DFT results

| formula | space group | system | method | remark | result |
|---|---|---|---|---|---|
| TiZrS₄ | Pmmn, No. 59 | - | r2SCAN | - | electron effective mass m* 1.23 m_e |
| TaPtS4 | P2/m | at 2 GPa | r²SCAN+D3(BJ) | - | density of states within about 0.2 eV of the Fermi energy 0.551 states/eV per atom |
| Na₆CTe | P6̄m2, No. 187 | - | PBEsol | - | ρ_calc 2.311 g cm⁻³; avg. NN distance r_NN 2.690 angstrom; cell length a 5.033 angstrom; c lattice constant 9.090 angstrom; average distance from the Te site to its 11 nearest neighbors 3.318 angstrom |
| VTaS₅ | Pm, No. 6 | - | PBEsol | - | average distance from the S site to its first coordination shell 2.380 angstrom |
| FeNiBP | Pm | - | PBEsol | - | density of states within about 0.2 eV of the Fermi energy 0.590 states/eV per atom |
| GeBi₂Te₄ | - | freestanding sheet | rev-vdW-DF2 | - | calculated band-gap energy 1.01 eV |
| Cs2KInI6 | Fm-3m | +2.4% biaxial strain in the (001) plane, other dimensions held | r2SCAN | - | electron effective mass m* 0.39 m_e |
| SnNi₇Co₂Gd₂ | Cmmm, No. 65 | - | PBE+U | - | cell length a 4.902 angstrom; lattice parameter b 8.829 angstrom; c lattice constant 8.123 angstrom |
| RbK₃SeO₄ | R3m, No. 160 | - | PBE | - | E_f -1.15 eV per atom |
| Zn₃MgGeO₆ | R3m, No. 160 | - | SevenNet-l3i5 (machine-learned potential) | - | lowest zone-center optical phonon frequency (negative if imaginary) 52.57 cm⁻¹ |
| TaSi₇C₈ | P3m1, No. 156 | - | PET-OMat-S (machine-learned potential) | - | stiffness matrix element C44 62.54 GPa; isotropic Poisson ratio (VRH) 0.260; longitudinal sound velocity v_l (polycrystalline) 8.943 km/s; transverse wave speed c_T in a polycrystalline solid 5.092 km/s; elastic Debye temperature θ_D 758.6 K |
| Ge₂TiZrO₆ | P4/mmm, No. 123 | - | r2SCAN | doubtful | directionally averaged hole effective mass (harmonic mean) 1.626 m_e |
| smithsonite (zinc carbonate) | R3̄c, No. 167 | (101̄0) plane strained biaxially by -2% | PBE | doubtful | mean in-plane normal stress in the tension-positive convention -3.903 GPa |
| SnSSe | - | sheet | LDA | - | cell length a 3.698 angstrom; avg. NN distance r_NN 2.610 angstrom; thickness t measured between outermost atomic centres 3.051 angstrom |
| Zr₂HfSiO₈ | P4̄m2, No. 115 | - | PBEsol | - | E_f -3.09 eV per atom |
| HfZr | P-6m2 | at 4.5 GPa | PBE | doubtful | average Fermi velocity 3.100 10⁵ m/s |